Within r2SCAN+rVV10, a parallel bilayer of GaSe-type InS on SnSe2 sliding from AbC AbbA to AbC BccB stacking (sites lettered from the bottom, anions in capitals, strained to a common lattice) (remark: not checked against measurements) is found to have a sliding barrier height leaving AbC BccB stacking of 17.58 meV per unit cell, a sliding barrier per area (out of AbC BccB stacking) of 1.380 meV/Å², a ΔE$_{slide}$ out of AbC AbbA stacking of 17.06 meV per unit cell and a peak interlayer shear stress (out of AbC BccB stacking) of 307 MPa.

2H-phase MoTe$_2$ (P63/mmc) with 2.08% O-for-Te substitution (dopant concentration 5.4×10²⁰ cm⁻³) (bulk layered crystal, periodic array of neutral dopants, at the undoped r2SCAN+rVV10 lattice, no spin-orbit coupling) was studied in r2SCAN on r2SCAN+rVV10 geometries (remark: not checked against measurements), where its free-carrier-to-dopant ratio n$_{free}$/N$_{dop}$ (carriers in host bands) equals 0.00.

Within LDA on r2SCAN+rVV10 geometries, a polar Pca2_1 Hf$_{0.5}$Zr$_{0.5}$O$_2$(001) slab between the Ti faces of two TiN(111) electrodes shorted together (8 cation planes thick, ordered alloy, rock-salt TiN strained to fit the film, abrupt single-domain model, polarization counted from cubic fluorite, polarized from bottom to top, with one added H atom between cation planes 2 and 3 from the bottom, one per 79 Å², neutral cell) (remark: not checked against measurements; the defect may be spread over several sites; the film became distorted at an interface) is found to have an energy to add one H relative to H$_2$ at 0 K, uncorrected of 0.47 eV.

A gain peak (mostly the antisymmetric C-H stretch of CH3 bonded to C) in the infrared difference spectrum (after less before, reacting groups only, field normal to the surface, 20 cm-1 line width) of the step Si-H* + Hf(NEt2)4 → Si-Hf(NEt2)3* + HNEt2 on hydrogen-terminated silicon (100)-(2×1) with one hydrogen atom at each end of every dimer (1.2 nm² cell) was studied in r2SCAN+rVV10 (remark: not checked against measurements; the product may have lower forms), where its IR intensity gain per cell, expressed as a single line of equal peak height equals 32 km/mol.

Within DFT-HSE06, a regular Si-Si bond with added NH near the interface of SiO2 on Si0.5Ge0.5(001) strained to Si (1.6 Å into the Si0.5Ge0.5 from interface 1) (remark: one site in one model; a lower structure may be missing; not checked against measurements) is found to have a reaction energy for passivation exchanging atoms with gas-phase N$_2$ and H$_2$, Fermi level at mid-gap of Si$_{0.5}$Ge$_{0.5}$, exothermic negative of -1.24 eV and a passivation reaction energy (negative if exothermic) from NH3, releasing H2 (Fermi level at mid-gap of Si0.5Ge0.5) of -0.13 eV.

Within rev-vdW-DF2, atomic C adsorbed on Mo(110) precovered with 2.3 acac per nm² (1.75 nm² cell, acac: acetylacetonate) (remark: the layer has a lower arrangement that the search missed) is found to have a total net Bader charge summed over the adsorbate atoms of -1.37 e, a change in surface work function after adsorption of -0.07 eV and a highest harmonic wavenumber of the adsorbate of 805 cm^-1.

t-HfO$_2$:Eu (P42/nmc) with 18.8% Eu on the cation sublattice and 4.69% charge-compensating V_O on the O sublattice (stress-free, one quasi-random Hf26Eu6O61 cell) was studied in r2SCAN+rVV10 (remark: this method missed its lab check; the tetragonal cell is distorted, and is tetragonal only on average; the atoms moved further after the cell was relaxed, which leaves some stress; nearer to cubic than to tetragonal), where its tr(ε^S)/3 (static, relative) equals 25.3, its lowest principal static dielectric constant at constant strain equals 22.9, its intermediate principal component of the static permittivity tensor (clamped) equals 25.7 and its highest principal component of the static clamped-strain permittivity equals 27.5.

Within r2SCAN ΔSCF on r2SCAN+rVV10 geometries, a Co atom (bonded to H and 4 C, and to 3 Rh of the surface) of intact adsorbed CoCp2 on pristine Rh(111) (coverage 1.01 per nm²) (remark: its lab check passed, but had no case like this; partly dissociated, with a bond stretched by over 18%; includes a rearrangement of the slab; its calibration, in a metal, may not carry over; about the mean of a spin-split line; may include a change of magnetic state; less sure for a transition metal in a compound) is found to have a Co 2p3/2 binding energy (referenced to the Fermi level, calibrated to one measured line) of 778.02 eV.

Within DD-PBE0 on HSE06 geometries, Pt$_{\mathrm{Ga}}$ in GaAs (gallium monoarsenide) (charge +1, spin 1, about Cs symmetry, nucleus: As with 4 Ga at 2.45 to 2.46 Å, 6.16 Å from the atom with the most spin, mean of 2 alike) (remark: the ground state is unsure; sensitive to the k-mesh; the isotropic part lacks core polarization) is found to have a ⁷⁵As isotropic hyperfine coupling constant a$_{iso}$ of 20.4 MHz and a ⁷⁵As dipolar hyperfine coupling A$_{dip}$ (A∥ = A$_{iso}$ + 2A_dip) of 4.70 MHz.

Within DD-r2SCAN, C$_{\mathrm{Ge}}$-S$_{\mathrm{Ge}}$ in Ge (germanium) (in its lowest form at each charge) is found to have an algebraically smallest eigenvalue of P$_{ij}$, the elastic dipole tensor, in the 0 charge state (positive if the crystal expands) of -14.2 eV, a median of the three elastic dipole tensor eigenvalues for the defect with charge 0 (positive when the crystal tends to expand) of -14.2 eV and an elastic dipole tensor, max. principal value (q = 0, > 0 for expansion) of 5.0 eV.

Within r2SCAN ΔSCF, P$_{\mathrm{Si}}$-V$_{\mathrm{Si}}$ in ZrSiO$_4$ (zirconium(IV) silicate) (space group I4$_1$/amd) (charge -3, atom: O with 1 P at 1.55 Å and 2 Zr at 2.20 to 2.39 Å, 1.5 Å from the defect) (remark: such values missed their lab check) is found to have an O 1s XPS chemical shift relative to the defect-free host of 0.39 eV, an initial-state term of ΔE$_B$(O 1s) (defective minus perfect crystal) of 0.21 eV and a screening contribution to the O 1s binding-energy shift with respect to the pristine crystal of 0.18 eV.

Within DFT-r2SCAN, an In atom (bonded to 5 O; to 6 O without the defect; 2.39 Å from the defect) at an O vacancy holding one H (charge +1; as H on metal; the missing O was bonded to 1 In, 2 Ga and 1 Zn; nearest metals Ga at 1.8 Å, Zn at 2.1 Å, Ga at 2.3 Å, In at 2.4 Å and Ga at 3.5 Å) in amorphous In-Ga-Zn-O (In:Ga:Zn = 1:4:1) (remark: not checked against measurements; a learned potential made the glass; without the cell's charged background, about 0.2 eV higher per unit of positive charge; with the core hole its sign may differ) is found to have an initial-state In 1s core-level binding energy shift relative to the In average in the defect-free film of 0.84 eV and an In 1s BE shift (initial state only, same atom, defective minus pristine) of 0.41 eV.

Within r2SCAN+rVV10, the reaction Si-O + H2 → Si-H + H-O of one molecule with one Si-O bond in amorphous SiO2 of ordinary density, built by bond switching (at one 1.62 Å bond picked as typical, with the attacked Si bonded to 4 O, and the leaving O to 2 Si at an angle of 127° to the bond, with the molecule beside it, before it reacts) (remark: the glass is a bond-switching model) is found to have a separation between the Si under attack and the departing O of 1.62 Å, a Si–H attack distance (target atom to the attacking atom of the molecule) of 4.38 Å, a distance d(H–H) between the molecule's attacking atom and the atom being transferred of 0.74 Å and a distance between the leaving O and the transferred H of 4.85 Å.

A surface F atom (bonded to 2 Hf, and to Zr of the adsorbate; 0.4 Å below the adsorbate-free surface's top heavy atom; F-Hf 2.05 to 2.57 Å, F-adsorbate Zr 2.50 Å) beside intact adsorbed Zr(NMe2)4 on monoclinic HfO$_2$ ($\bar{1}$11) surface after fluorination (18.3 × 10¹⁴ F atoms/cm²) (coverage 0.76 per nm²) was studied in r2SCAN ΔSCF on r2SCAN+rVV10 geometries (remark: its lab check passed, but had no case like this; the surface is metastable, as it has a lower form; a bond of the surface opens), where its F 1s core ionization energy (relative to the vacuum level of the surface with no adsorbate, calibrated using one experimental peak) equals 692.36 eV.

the ligand swap between SiH$_2$(CH$_3$)(N(CH$_3$)$_2$) and SiH$_4$ in the gas phase, forming SiH$_3$N(CH$_3$)$_2$ + SiH$_3$CH$_3$ was studied in PBE0-D3(BJ)//ωB97X-D3(BJ) (remark: not checked against measurements), where its enthalpy change of the reaction at 298 K equals 6.0 kJ mol⁻¹.

Within LAK on r2SCAN geometries, Ce-doped α-Ga$_2$O$_3$ (R-3c) with 6.25% of the Ga sites substituted (2.6×10²¹ cm⁻³) (periodic array of neutral dopants, at the undoped r2SCAN lattice, no spin-orbit coupling) (remark: not checked against measurements; dopant states pin the Fermi level, so the carrier count is an estimate) is found to have a calculated mean energy of the majority-spin in-gap impurity band above the valence band maximum of 0.24 eV, a calculated E$_{bottom}$(in-gap impurity band, majority spin) − E$_V$ of 0.06 eV, a calculated in-gap IB maximum, E$_{max}$ − E$_v$ (majority spin) of 0.35 eV, an occupancy of the majority-spin in-gap impurity band of 100 %, a Ce contribution to the majority-spin impurity band in the band gap of 7 % and a contribution of the atoms neighboring Ce to the majority-spin in-gap impurity band of 46 %.